Computed values

- Mn$_2$CrCGe (100) surface (I4/mcm), 7.8 Å thick film: PBEsol surface energy per unit area 2.39 J m⁻²
- calcium zirconium phosphide CaZrP (P4/nmm), (100) surface, 6.2 Å thick film: LDA (remark: doubtful: it includes the strain energy of another functional's geometry) surface energy per unit area 1.46 J m⁻²
- intermetallic ZrNiAuAl (10-10) surface (P-3m1), 11.0 Å thick film: PET-MAD-S 1.6 (machine-learned potential) surface energy per unit area 2.13 J m⁻²
- Ga$_3$N$_2$P (11-20) surface (P3m1), 5.1 Å thick film: r²SCAN+D3(BJ)-ATM surface energy per unit area 1.14 J m⁻²
- In$_2$TeS (110) surface (Pmn2$_1$), 6.3 Å thick film: PBEsol surface energy per unit area 0.12 J m⁻²
- intermetallic BaZn$_2$Al$_5$ (100) surface (Immm), 10.6 Å thick film: PBEsol surface energy per unit area 0.78 J m⁻²
- intermetallic RhCo$_5$Ni (11-20) surface (R3m), 6.3 Å thick film: PET-OMat-S (machine-learned potential) surface energy per unit area 2.34 J m⁻²
- SrCaNF (11-20) surface (R3m), 10.8 Å thick film: PET-MAD-S 1.6 (machine-learned potential) surface energy per unit area 1.12 J m⁻²